DFT results

When LiTi2Pd (Fm-3m) is calculated with GGA-PBE, the largest atomic moment is 0.57 μB, the magnetisation is 0.32 T, the size of the spin polarisation at Fermi level is 33 % and the lead of parallel spins over the best other order is 0.0 meV per magnetic atom.

When Ag2FeGeSe4 (Pmn21) is calculated with r²SCAN, the largest atomic moment is 3.30 μB, the magnetisation is 0.00 T and the lead of parallel spins over the best other order is -10 meV per magnetic atom.